* reactant complex (RC) for the ligand-exchange reaction InF3 + SiH2Cl2 → InHF2 + SiHCl2F in the gas phase, spin singlet: ωB97X-D3(BJ) In-F distance (bond that the reaction breaks) 1.98 Å, In-F Mayer bond order (bond that the reaction breaks) 0.66, Si-H distance (bond that the reaction breaks) 1.46 Å, Si-H Mayer bond order (bond that the reaction breaks) 0.96, In-H distance (bond that the reaction forms) 3.72 Å, In-H Mayer bond order (bond that the reaction forms) 0.00
* saddle point for the gas-phase TiF4 + In(CH3)3 → Ti(CH3)F3 + In(CH3)2F ligand-exchange reaction, on the singlet potential energy surface: ωB97X-D3(BJ) In-F distance (forming bond) 2.18 Å, In-F Mayer bond order (forming bond) 0.25